tetragonal ordered In0.8Al0.2As (I-4, #82) / PBEsol / lowest Γ-point phonon frequency excluding acoustic modes (imaginary reported as negative): 59.49 cm-1
GaAlSe2 (Pnma) / r²SCAN / lowest Γ-point phonon frequency excluding acoustic modes (imaginary reported as negative): 29.96 cm-1 / mean κ_lat (T = 300 K): 1.870 W m-1 K-1 / isotopically pure lattice thermal conductivity κ_pure at 300 K, averaged over x, y and z: 1.885 W m-1 K-1
SrCoO6Br (P312), -0.5% uniaxial strain along [0001] / r²SCAN / lowest Γ-point phonon frequency excluding acoustic modes (imaginary reported as negative): 128.6 cm-1 / one-third of the trace of the high-frequency dielectric tensor: 5.112 / long-wavelength index of refraction (isotropic average): 2.261
Mg4ZnO5 (R-3m) / PBEsol / lowest Γ-point phonon frequency excluding acoustic modes (imaginary reported as negative): 112.8 cm-1 / one-third of the trace of the high-frequency dielectric tensor: 3.490 / mean κ_lat (T = 300 K): 13.32 W m-1 K-1 / in-plane (⊥ c) lattice thermal conductivity at 300 K: 16.28 W m-1 K-1 / lattice thermal conductivity in the c direction at 300 K: 7.414 W m-1 K-1 / isotopically pure lattice thermal conductivity κ_pure at 300 K, averaged over x, y and z: 13.99 W m-1 K-1
Cu3O (P-31m), at 12 GPa / HSE06 / lowest Γ-point phonon frequency excluding acoustic modes (imaginary reported as negative): 107.6 cm-1
ε-CoSi, -1.5% axial strain in the [111] direction / GFN1-xTB (tight binding) / lowest Γ-point phonon frequency excluding acoustic modes (imaginary reported as negative): 165.5 cm-1
rhombohedral NiZrF6 (R-3, #148) / r²SCAN (remark: doubtful: the cell may not be fully relaxed) / lowest Γ-point phonon frequency excluding acoustic modes (imaginary reported as negative): -31.05 cm-1
rhombohedral NbGaCl6 (R-3, #148) / PBEsol / lowest Γ-point phonon frequency excluding acoustic modes (imaginary reported as negative): 37.03 cm-1
cubic Sr3AlO (Pm-3m, #221), keeping the Sr3InO lattice / PBEsol / lowest Γ-point phonon frequency excluding acoustic modes (imaginary reported as negative): 81.61 cm-1
Rb3BAs2 (C2/c), +1.8% shear strain between [001] and [010] / PBEsol / lowest Γ-point phonon frequency excluding acoustic modes (imaginary reported as negative): 43.24 cm-1 / one-third of the trace of the high-frequency dielectric tensor: 4.780 / long-wavelength index of refraction (isotropic average): 2.186
rhombohedral Sc3In3GaN7 (R3m, #160) / r²SCAN / lowest Γ-point phonon frequency excluding acoustic modes (imaginary reported as negative): 66.43 cm-1 / one-third of the trace of the high-frequency dielectric tensor: 8.758 / long-wavelength index of refraction (isotropic average): 2.959
rhombohedral Cd2Zn3S2Se3 (R3m, #160), (11-20) plane strained biaxially by +2%, remaining dimensions unchanged / HSE06 / lowest Γ-point phonon frequency excluding acoustic modes (imaginary reported as negative): 32.89 cm-1
cubic Ba2TiSnS6 (Fm-3m, #225) / r²SCAN / lowest Γ-point phonon frequency excluding acoustic modes (imaginary reported as negative): -124.8 cm-1
In5As4Sb (I-4) / GFN1-xTB (tight binding) / lowest Γ-point phonon frequency excluding acoustic modes (imaginary reported as negative): 23.77 cm-1
trigonal YAgSe2 (P3m1, #156) / PET-MAD-S 1.6+D3(BJ) (machine-learned potential) / lowest Γ-point phonon frequency excluding acoustic modes (imaginary reported as negative): 59.16 cm-1
rhombohedral KPt2Se3 (R-3m, #166), keeping the RbPt2Se3 lattice / r²SCAN / lowest Γ-point phonon frequency excluding acoustic modes (imaginary reported as negative): 47.27 cm-1